DFT results

reaction Ru(MeCp)2* → Ru(cyclo[C(CH2)CHCHCHCH])(MeCp)* + H* on Ru(0001) precovered with 10.1 H per nm², slab cell with a surface area of 1.59 nm² by RPBE//rev-vdW-DF2 (remark: the search may have missed a lower arrangement of the layer) -> transition-state destabilisation relative to the clean surface, both energies referenced to the gas (positive = less stable) 0.32 eV
elementary step BH3* → BH2* + H* on Cl-covered Ir(111) with 7.8 preadsorbed Cl atoms per nm², slab cell with a surface area of 1.03 nm² by rev-vdW-DF2 (remark: this method missed its lab check on clean surfaces' barriers; the search may have missed a lower arrangement of the layer; the saddle is mainly another motion than the bond's breaking; the clean surface's value is doubtful; further bonds break past the saddle; the top lies below the separated reactants or products) -> transition-state destabilisation relative to the clean surface, both energies referenced to the gas (positive = less stable) 1.05 eV
the reaction MoO2Br2* → MoO2Br* + Br* on Mo(321) precovered with 7.2 CO per nm², 1.11 nm² cell by optB88-vdW//rev-vdW-DF2 (remark: the same calculation in rev-vdW-DF2 missed its lab check on clean surfaces' barriers; the saddle has no imaginary mode on a rigid slab; the layer rearranges into a higher form than its reference, and a lower one may exist; the clean surface's value is doubtful) -> transition-state destabilisation relative to the clean surface, both energies referenced to the gas (positive = less stable) 2.16 eV
reaction AlH3(N(CH3)3)* → AlH3* + N(CH3)3* on Rh(111) precovered with 1.3 hfac per nm², 1.57 nm² cell, hfac: hexafluoroacetylacetonate by optB88-vdW//rev-vdW-DF2 (remark: the same calculation in rev-vdW-DF2 missed its lab check on clean surfaces' barriers; the clean surface was searched harder than the layer; only an estimate, as no saddle converged; the clean surface's value is doubtful; the clean surface's cell may differ in width) -> transition-state destabilisation relative to the clean surface, both energies referenced to the gas (positive = less stable) 0.61 eV